Relaxed structures from a DFT study of these cases:
- the reaction Al(CH3CN)* + CH3CN(g) → Al(CH3CN)2* at a top Al atom (originally bonded to 3 F and 3 O) on fluorinated α-Al2O3(0001), with 10.2 F per nm²
- the reaction Al(CH3CN)2* + 3 F* → Al vacancy + AlF3(CH3CN)2(g) at a top Al atom (originally bonded to 3 F and 3 O) on fluorinated α-Al2O3(0001), with 10.2 F per nm²
- the reaction Al* + 3 F* → Al vacancy + AlF3(g) at a top Al atom (originally bonded to 3 F and 3 O) on fluorinated α-Al2O3(0001), with 10.2 F per nm²
- the reaction Al* + 3 F* + 2 CH3CN(g) → Al vacancy + AlF3(CH3CN)2(g) at a top Al atom (originally bonded to 3 F and 3 O) on fluorinated α-Al2O3(0001), with 10.2 F per nm²
- a top Al atom (originally bonded to 3 F and 3 O) carrying 1 CH3CN on fluorinated α-Al2O3(0001), with 10.2 F per nm²
- a top Al atom (originally bonded to 3 F and 3 O) carrying 2 CH3CN on fluorinated α-Al2O3(0001), with 10.2 F per nm²

They can include metastable forms and reference structures, such as a clean host or a free molecule. Learned potentials proposed many of the starting structures, and made any amorphous part.

A slab (Al56C4F28H6N2O70), relaxed in r2SCAN+rVV10 with the first 42 atoms held:
166
Lattice="12.5758 0 0 -6.2879 10.891 0 0 0 30" pbc="T T F"
F 8.126 1.446 6.001
F 3.639 3.002 6.001
F -0.848 4.56 6
F 7.23 6.113 6.001
F 2.74 7.672 6
F -1.755 9.225 6
F 6.331 10.783 6
Al 0.031 0.167 7.603
Al 8.114 1.724 7.604
Al 3.624 3.28 7.603
Al -0.867 4.836 7.604
Al 7.217 6.391 7.604
Al 2.726 7.947 7.604
Al -1.766 9.503 7.603
F 8.436 0.029 8.319
F 3.944 1.584 8.319
F -0.547 3.14 8.318
F 7.538 4.697 8.318
F 3.046 6.253 8.318
F -1.445 7.808 8.318
F 6.639 9.364 8.318
O 11.106 0.622 8.385
O 1.325 1.072 8.357
O 6.614 2.178 8.385
O 9.409 2.628 8.357
O 2.123 3.734 8.385
O 4.918 4.184 8.357
O -2.368 5.29 8.385
O 0.427 5.74 8.357
O 5.716 6.846 8.385
O -4.065 7.295 8.357
O 1.225 8.402 8.385
O 4.02 8.852 8.357
O -3.267 9.957 8.384
O -0.472 10.407 8.357
Al 5.508 1.033 9.221
Al 1.017 2.589 9.221
Al 9.102 4.145 9.221
Al 4.61 5.701 9.221
Al 0.118 7.257 9.221
Al -4.372 8.813 9.221
Al 3.712 10.369 9.221
Al 2.667 0.48 9.534
Al 10.748 2.033 9.535
Al 6.256 3.587 9.55
Al 1.771 5.138 9.547
Al -2.735 6.685 9.541
Al 5.355 8.242 9.545
Al 0.879 9.808 9.533
O 4.304 0.092 10.472
O 6.811 0.512 10.514
O 9.618 0.909 10.474
O -0.207 1.677 10.454
O 2.329 2.083 10.482
O 5.135 2.446 10.468
O 7.884 3.223 10.467
O 10.411 3.644 10.481
O 0.624 4.015 10.479
O 3.385 4.774 10.463
O 5.919 5.195 10.477
O 8.709 5.573 10.48
O -1.107 6.34 10.457
O 1.422 6.754 10.476
O 4.222 7.119 10.463
O 6.985 7.896 10.468
O -3.074 8.309 10.486
O -0.266 8.694 10.47
O 2.493 9.451 10.451
O 5.025 9.872 10.477
O -4.742 10.245 10.494
Al -1.783 9.331 11.226
Al 0.007 0.024 11.282
Al 8.1 1.577 11.319
Al 3.621 3.13 11.313
Al -0.902 4.69 11.305
Al 7.178 6.228 11.333
Al 2.72 7.783 11.297
Al 5.428 1.057 11.84
Al 0.879 2.643 11.815
Al 8.939 4.174 11.826
Al 0.017 7.212 11.806
Al -4.53 8.79 11.827
Al 3.601 10.357 11.798
Al 4.474 5.686 11.854
O 8.41 0.16 12.644
O 11.19 0.516 12.635
O 1.038 0.982 12.612
O 3.891 1.646 12.588
O 9.198 2.527 12.631
O 4.71 4.035 12.62
O 0.204 5.584 12.619
O 2.948 6.339 12.645
O 5.781 6.729 12.628
O 8.31 7.173 12.642
O -1.52 7.877 12.616
O 1.265 8.287 12.596
O 3.801 8.726 12.593
O 6.737 2.035 12.666
O -0.639 3.216 12.682
O 2.204 3.565 12.67
O 7.439 4.802 12.668
O -2.307 5.139 12.655
O 6.559 9.48 12.655
O -3.16 9.87 12.672
O -0.695 10.299 12.81
Al 2.614 0.603 13.318
Al 10.736 2.094 13.46
Al 1.013 9.895 13.498
Al -2.703 6.733 13.608
Al 5.384 8.311 13.634
Al 6.324 3.647 13.68
Al 1.871 5.174 13.69
Al -1.813 9.189 13.79
Al 3.597 3.086 13.936
Al -0.929 4.672 13.907
Al 2.624 7.745 13.886
Al 6.184 10.844 13.914
Al 8.115 1.601 13.968
Al 7.035 6.208 13.952
F 5.162 2.628 14.644
F 7.042 0.392 14.722
O 2.692 1.747 14.719
F 0.605 4.264 14.723
F 8.693 5.724 14.685
O 1.485 6.666 14.741
F 4.18 7.382 14.654
O 6.805 7.775 14.749
O 2.236 9.293 14.666
O 7.745 3.106 14.808
O 3.219 4.585 14.811
O 5.989 5.077 14.821
O -1.32 6.207 14.752
O -2.968 8.297 14.76
O 5.061 9.768 14.766
O -4.783 10.489 14.83
O 9.752 1.108 14.857
O -2.017 3.502 14.871
F -0.381 8.815 14.885
O -0.239 1.485 15.029
Al -4.531 8.779 15.442
Al 3.491 10.24 15.405
Al -0.014 7.089 15.498
Al 1.421 1.189 15.732
Al 8.922 3.966 15.765
Al 4.565 5.053 15.918
Al 11.021 2.169 16.148
F 9.52 2.677 16.933
F 4.303 6.37 16.92
F 4.605 3.762 16.995
F 8.701 5.038 17.006
F 3.161 10.056 17.023
N -0.384 3.401 17.147
F -0.006 7.149 17.142
F -4.56 8.988 17.087
F 1.622 1.308 17.358
N 11.419 0.805 17.475
C 0.519 3.957 17.594
H 1.793 5.593 17.641
H 2.567 4 17.879
C 1.683 4.61 18.107
H 5.219 8.68 18.117
C 5.334 10.729 18.061
C 5.571 9.501 18.752
H 6.641 9.384 18.925
H 1.589 4.736 19.186
H 5.01 9.497 19.687
